Within r2SCAN+rVV10, rhombohedral Y3CeK4Se8 in R-3m is found to have a K 3p electron count per atom (filled states) of 6.0, an occupied K 3p band center relative to the valence band maximum of -14.53 eV, a Ce 5d electron count per atom (filled states) of 1.8, a Ce 4f electron count per atom (filled states) of 1.2, an occupied Ce 4f band center relative to the valence band maximum of -0.26 eV and an Y 4d electron count per atom (filled states) of 1.7.

Within r2SCAN, rhombohedral Hf6ON in R-3 is found to have a Hf 5d electron count per atom (filled states) of 2.8, an occupied Hf 5d band center relative to the Fermi level of -1.86 eV, an O 2p electron count per atom (filled states) of 4.8, an occupied O 2p band center relative to the Fermi level of -7.35 eV, a N 2p electron count per atom (filled states) of 4.1 and an occupied N 2p band center relative to the Fermi level of -5.22 eV.